DFT results

| Crystal | Space group | Case | Functional | Remark | Result |
|---|---|---|---|---|---|
| Mo3Al | Pm-3n | isolated [110] nanowire with a diameter of 0.44 nm, made, longitudinal transport at 300 K, one 7-atom Al2Mo5 unit per period | DFT-r2SCAN | not checked against measurements; magnetic here, unlike the bulk, perhaps spuriously; functionals differ widely on its moments | ballistic-limit conductance (chemical potential shift Δμ = -0.2 eV) 0.639 G₀; ballistic-limit conductance (chemical potential shift Δμ = -0.1 eV) 0.264 G₀; ballistic-limit conductance (chemical potential shift Δμ = +0.1 eV) 0.355 G₀; ballistic-limit conductance (chemical potential shift Δμ = +0.2 eV) 0.951 G₀ |
| ordered Hf0.5Zr0.5O2 | Pc | La_{Hf}-Ta_{Hf} complex, chemically ordered alloy, most stable configuration at every charge state | DD-r2SCAN | the supercell may bias an open shell's anisotropy; not checked against measurements | biaxial strain coefficient of the formation energy ((001) plane, tensile strain positive) in charge state -1, Fermi energy at the valence-band maximum -231 meV/%; ∂E_form/∂ε for [100] uniaxial loading with free lateral relaxation, tensile strain positive, charge -1, Fermi energy at the VBM -38 meV/% |
| an O vacancy with added H near the interface of amorphous SiO2 on β-Ga2O3(-201) | - | 1.0 Å into the β-Ga2O3 from interface 1 | DFT-HSE06 | one site in one model; a metastable level; the passivant doesn't stay bonded at the defect; the defect moves or rebonds away from this site; a nearby site is lower; a lower state of another sort isn't counted; includes a wider rearrangement of the stack; its depth differs with its charge; this method missed its lab check | E(+3/+2) − E_V(β-Ga2O3) 2.71 eV |
| amorphous gallium zinc oxide with an atomic Ga:Zn ratio of 2:1 | - | Zn atom (bonded to 4 O at 1.90 to 2.09 Å), no defects, quench #4 | DFT-r2SCAN | such values missed their lab check; a learned potential made the glass | ⁶⁷Zn NMR quadrupolar coupling parameter C_Q -20.8 MHz; asymmetry parameter η of the electric field gradient tensor 0.82 |
| OsAl | Pm-3m | isolated [100] nanowire with a diameter of 1.17 nm, made, longitudinal transport at 300 K, one 24-atom Al12Os12 unit per period | DFT-r2SCAN | not checked against measurements; magnetic here, unlike the bulk, perhaps spuriously; functionals differ widely on its moments | ballistic-limit conductance (chemical potential shift Δμ = -0.2 eV) 13.5 G₀; ballistic-limit conductance (chemical potential shift Δμ = -0.1 eV) 12.0 G₀; ballistic-limit conductance (chemical potential shift Δμ = +0.1 eV) 12.0 G₀; ballistic-limit conductance (chemical potential shift Δμ = +0.2 eV) 11.4 G₀ |
| single In atom adsorbed on monolayer WSe2 | - | - | r2SCAN+rVV10 | - | d_min(adatom–Se) at the saddle point of the lowest-energy hopping path 2.97 Å; height h at the TS of the most favorable hop, above the top atom of the clean surface 2.50 Å; net atomic charge from Bader analysis at the saddle of the easiest hop 0.50 e; abs(m_s) of the adatom from Hirshfeld partitioning, saddle point of the lowest-barrier hop 0.29 μ_B |
| HfO2:Y (Pca2₁, 12.5% cation-site substitution, 3.12% of O sites vacant for charge balance) | - | film constrained in plane to the (111) net of the polar phase, biaxially strained by +2%, own lowest-energy orientation, alloy modeled by one Hf28Y4O62 SQS | r2SCAN+rVV10 | not checked against measurements | energy relative to the polar orthorhombic Pca2_1 film 0.0 meV per formula unit |
| otherwise H-terminated Si(110) | - | band of the antisymmetric C-H stretch of CH3 bonded to Ga (4 modes per cell) at the reacting site after the step Ga(CH3)3(g) → Ga(CH3)2* + CH3* (at two bonded surface atoms (bare Si and bare Si)), in-plane cell area of 1.3 nm² | rev-vdW-DF2 | the product may have lower forms | ω_harm (intensity-weighted mean) 3019 cm⁻¹ |
| monoclinic diarsenic triselenide | P21/c | Ni_{As} center, Wyckoff position 4e, coordinated by 3 Se at 2.42 Å on average | r2SCAN+rVV10 with HSE06 band edges | such peaks were too low in GaN; this method missed its lab check on levels | emission peak energy for radiative electron capture in charge state 0 1.08 eV |
| a single Mn adatom at a B step (with a triangular microfacet) of Ag(111) | - | - | transition-state theory on PBEsol with r2SCAN+rVV10's prefactor | the same calculation in r2SCAN+rVV10 missed its lab check on barriers; the prefactor is assumed, and may be tenfold off; only a scale, as the barrier is under 3 kT | single-path rate of adatom descent at the step via atomic exchange at 100 °C 8.8e+10 s⁻¹; single-path rate of adatom descent at the step via atomic exchange at 250 °C 2e+11 s⁻¹; single-path rate of adatom descent at the step via atomic exchange at 400 °C 3.3e+11 s⁻¹ |
| amorphous ZrO2 film on amorphous Al2O3 | - | O atom (bonded to 3 Zr at 2.00 to 2.14 Å; 2.8 Å from the defect's centre; 4.2 Å into the amorphous ZrO2 from the interface) at an O vacancy (charge 0; 5.6 Å into the amorphous ZrO2 from the interface) in a stack | r2SCAN ΔSCF on HSE06 geometries | atoms' shifts narrowly missed their lab check; one small model of the interface | O 1s binding energy shift relative to the average inside the defect-free amorphous ZrO2 -0.37 eV |
| clean (001) face of HfO2 in the monoclinic phase | - | surface O atom (bonded to 2 Hf; level with the adsorbate-free surface's top heavy atom) beside intact adsorbed SiMe2(NMe2)2, surface coverage 0.95 nm⁻² | r2SCAN+rVV10 | the surface is metastable, as it has a lower form; a bond of the surface opens | minimum bond distance r_min(O–Hf) 1.95 Å; length of the longest oxygen–hafnium bond 2.03 Å |
| interstitial oxygen in amorphous indium gallium oxide (In:Ga = 3:1) | - | - | DFT-r2SCAN | a learned potential made the glass; not checked against measurements, and a related check on crystals missed | site-to-site standard deviation of the 0/-2 thermodynamic transition level 0.12 eV |
| amorphous SiO2 slab bearing 4.1 OH per square nanometer of surface | - | band of the N-C stretch of CH2 bonded to C and N (mixed with the N-C stretch of CH3 bonded to N; the higher in wavenumber of 2 such; one mode per cell) at the reacting site before the step (O)2Hf(NEtMe)2* + H2O → (O)2Hf(NEtMe)(OH)* + HNEtMe (earlier: Hf(NEtMe)4 binds at O-H and loses NEtMe as HNEtMe, then the grafted group loses NEtMe as HNEtMe to another O-H), in-plane cell area of 1.5 nm² | r2SCAN+rVV10 | not checked against measurements; one small patch, and a learned potential made the glass | IR band intensity per simulation cell (electric field along the surface normal) 0.6 km/mol |
| cation-terminated In0.5Ga0.5As(001)/Al2O3 heterostructure | - | O atom (bonded to 3 Al at 1.77 to 1.80 Å; 2.3 Å from the defect's centre; 2.7 Å into the amorphous Al2O3 from the interface) at an O vacancy (charge 0; 1.7 Å into the amorphous Al2O3 from the interface) in a stack | HSE06 ΔSCF | atoms' shifts narrowly missed their lab check; one small model of the interface; the alloy is an ordered stand-in; includes a wider rearrangement of the stack; its carriers may lie in a trap of the stack's own | O 1s chemical shift relative to the same atom in the absence of the defect 1.53 eV |
| MoO2Cl2 on GaN(0001) with 0.75 F per top Ga atom | - | molecular adsorption, coverage 0.95 nm⁻² | RPBE-D3//r2SCAN+rVV10 | not checked against measurements; the slab has an unscreened polarization field; a bond of the surface opens | adsorption energy (negative if bound) -1.60 eV |
| intermediate in the aqueous cleavage of the Si-O bond of Si(OSiH3)2(O⁻)-OSiH3 (a cluster model of SiO2 in an alkali) by HF | - | 3 further explicit waters, etchant at 1 mol/L, associative path; at this point: adduct | B3LYP-D4/C-PCM | - | length of the Si–O bond to the leaving group 1.766 Å; d(Si–F) of the new bond 1.744 Å; angle between the newly formed bond and the leaving-group bond 178 ° |
| amorphous In-Ga oxide (In:Ga = 1:2) | - | O atom (bonded to 2 In and 1 Ga; 2.61 Å from the defect) at an O vacancy holding one H (charge +1; as H on metal; the missing O was bonded to 2 Ga; nearest metals Ga at 1.8 Å, Ga at 2.0 Å, Ga at 2.7 Å, In at 3.3 Å and In at 3.6 Å) | DFT-r2SCAN | such values missed their lab check; a learned potential made the glass | NQCC C_Q for ¹⁷O 5.64 MHz; asymmetry parameter η of the electric field gradient tensor 0.44 |
| fluorinated wurtzite ZnO(0001), with 5.6 bridging F per nm² | - | recoil ejection of F from the surface, F knocked outward at 0° to the surface normal, starting 0.01 Å below the highest atom, 3 F-Zn bonds to the substrate, 1.08 nm² supercell at 0 K | r2SCAN molecular dynamics | not checked against measurements; the fragment may still share charge with the slab where its flight was stopped; not converged with the k-mesh | threshold recoil energy 5.39 eV; threshold recoil energy / frozen-atom removal energy 0.99 |
| interstitial O near the interface of SiO2 on 4H-SiC(1-100) | - | 0.1 Å into the amorphous SiO2 from interface 2, bonded to 3 Si at charge +2, bonded to 2 Si at charge -2 | DFT-HSE06 | one site in one model; its rebonding leaves an atom further out short of a bond | net spin moment, q = -1 1 μ_B; closest-neighbor bond length of the O atom, to Si, charge state -1 1.583 Å; IAO charge of the O atom, charge state -1 -0.94 e; largest Hirshfeld atomic magnetic moment, on C, in charge state -1 0.55 μ_B |
| transition state for H penetration into the Pd(111) surface | - | H overlayer of 10.1 nm⁻² (6/cell), least-bound adatom between its lowest-energy sites at depth ≤ 2.15 Å and at 2.15–4.3 Å, the rest remaining on the surface | rev-vdW-DF2 | - | maximum host-atom displacement induced by all H atoms in the cell 0.11 Å; E_strain of the host lattice (whole cell, due to all H atoms) 0.25 eV |
| zinc-blende GaP | F-43m | Ni on Ga's site, in its lowest form at each charge | DFT-HSE06 | the spin is unsure; not checked against measurements | ΔE^f (q = 0, hydrostatic, ΔV/V_0 = -1.5%) -50 meV; ΔE^f (q = 0, hydrostatic, ΔV/V_0 = +1.5%) 46 meV; change in defect formation energy at -2% biaxial strain in the (001) plane, most favorable orientation, charge state 0 -88 meV; change in defect formation energy at +2% biaxial strain in the (001) plane, most favorable orientation, charge state 0 62 meV; strain-induced shift in formation energy for the lowest-energy defect orientation, uniaxial stress along [110], -1% strain, q = 0 -20 meV; strain-induced shift in formation energy for the lowest-energy defect orientation, uniaxial stress along [110], +1% strain, q = 0 16 meV |
| the reaction WOF4* + Si(CH3)3* → WOF3* + SiF(CH3)3* on W(110) | - | - | rev-vdW-DF2 | this method missed its lab check; the path may rise further; a lower minimum lies just before the saddle; only an estimate, as no saddle converged; further bonds break past the saddle | E_TS − E_IS, with the reactants adsorbed separately as the initial state 1.12 eV |
| interstitial C near the interface of amorphous Al2O3 on amorphous InGaZn4O7 | - | 2.0 Å into the amorphous Al2O3 from interface 2, bonded to 1 Al + 2 O at charge +2, bonded to 2 Al + 1 O at charge 0 | DFT-HSE06 | one site in one model; this method missed its lab check | A_iso(C-13) at the site of maximum spin density, q = +1 152.6 MHz |